Simulation summary

OH-terminated α-cristobalite SiO2(101) with 4.9 OH nm⁻² as single silanols, reaction La-O-H* + Ti(OMe)4 → La-O-Ti(OMe)3* + MeOH (next cycle's ligand exchange; following O-H* + LaCp3 → O-La(C5H5)2* + CpH and then O-La(C5H5)2* + H2O → O-La(C5H5)(OH)* + CpH and then O-La(C5H5)(OH)* + H2O → O-La(OH)2* + CpH; the grafted La is bonded to two O and two OH of the surface), 1.63 nm² cell
functional: r2SCAN+rVV10
remark: the starting surface has a lower form
length of the newly formed Ti–O bond in the product: 1.71 Å